At the BEEF-vdW on rev-vdW-DF2 geometries level, an ordered monolayer of the aminosilane C8H21NSi (O-H* + R-SiMe2(NMe2) → O-SiMe2R* + HNMe2, R = butyl) on surface-hydroxylated alpha-Al<sub>2</sub>O<sub>3</sub>(0001) with bridged OH groups at an areal density of 15.3 nm⁻² (areal density 3.41 nm⁻², 2-molecule supercell) (remark: this kind of calculation missed its lab check; such changes were mostly too negative) shows a ΔWF upon coating (vacuum-level offset, band bending not included) of 0.45 eV.
At the HSE06 level, Si on Hf's site next to a vacancy of Hf in monoclinic HfO2 (P21/c) (in its lowest form at each charge) (remark: the supercell may bias an open shell's anisotropy; not checked against measurements) shows a ΔE^f (q = -3, E<sub>F</sub> = E<sub>v</sub>, hydrostatic, ΔV/V<sub>0</sub> = -1.5%) of 148 meV, a ΔE^f (q = -3, E<sub>F</sub> = E<sub>v</sub>, hydrostatic, ΔV/V<sub>0</sub> = +1.5%) of -124 meV, a change in defect formation energy at -2% biaxial strain in the (001) plane for charge state -3, with the Fermi level at the VBM of 312 meV, a change in defect formation energy at +2% biaxial strain in the (001) plane for charge state -3, with the Fermi level at the VBM of -394 meV, a formation energy relative to the unstrained crystal at -1% strain under [100] uniaxial stress, charge -3, Fermi energy at the valence band edge of 140 meV and a formation energy relative to the unstrained crystal at +1% strain under [100] uniaxial stress, charge -3, Fermi energy at the valence band edge of -154 meV.
At the PBEsol + Landauer transport level, the asymmetric 30.0° tilt grain boundary about [0001], (1 -2 1 0)/(1 -1 0 0) in hcp Ru (remark: the same calculation in r2SCAN missed its lab check) shows an area-specific resistance of 0.884 fΩ m², a 1 − T̄ for electrons incident from the (1 -2 1 0) grain (T̄ = mean transmission probability) of 56.2 %, a 1 − T̄ for electrons incident from the (1 -1 0 0) grain (T̄ = mean transmission probability) of 55.0 % and a Landauer conductance per unit area of 0.6297 ×10¹⁵ S/m².
At the optB88-vdW//r²SCAN+rVV10 level, the reaction GaMe3 → C3H8Ga* + H* (by C-H scission, with the H going to the surface's N; GaMe3 = trimethylgallium) on bare TiN(100) slab (supercell area of 1.16 nm²) (remark: not checked against measurements) shows an E(adsorbed products) − E(separated reactants) of -0.02 eV.